DFT results

## LaBr4O2(ClO2) [P-1]
HSE06 results
theoretical band gap: 2.41 eV

## MgMnI5 [Cm]
r2SCAN+rVV10 results
theoretical band gap: 0.00 eV

## Ca2TiGeO6 [P21/m]
HSE06 results
theoretical band gap: 4.56 eV

## MgGaF3 [R3m]
r2SCAN results
theoretical band gap: 4.03 eV

## ScTa3N6 [R-3]
r2SCAN results
theoretical band gap: 1.79 eV

## Ti2Sn [P63/mmc]
PBEsol results
theoretical band gap: 0.00 eV

## Tl5O2Cl [Pm]
HSE06 results
theoretical band gap: 1.19 eV

## Th3Rh2SnSb2 [P3m1]
HSE06 results
theoretical band gap: 0.25 eV

## Ba3WO5Cl2 [Amm2]
GW (G0W0 from r2SCAN) results
theoretical band gap: 5.72 eV

## Sr2HfZrO6 [I4/m]
GW (G0W0 from r2SCAN) results
theoretical band gap: 6.09 eV

## InVO4 [Cmm2], no spin
r2SCAN+rVV10 results
theoretical band gap: 2.12 eV

## KCuH2 [R-3m]
r2SCAN results
theoretical band gap: 2.31 eV

## BaHgO2 [Pnnm]
HSE06 results
theoretical band gap: 3.97 eV

## Li2AgBiBr6 [C2]
HSE06 results
theoretical band gap: 3.61 eV

## Li2TiS3 [C2/c]
HSE06 results
theoretical band gap: 1.14 eV

## SrCaO2 [R-3m]
HSE06 results
theoretical band gap: 4.95 eV